DFT results

1. ZrNi2Cu (space group I4/mmm): MS2 density of states within about 0.2 eV of the Fermi level 0.407 states/eV per atom, mean Fermi velocity 4.538 10⁵ m/s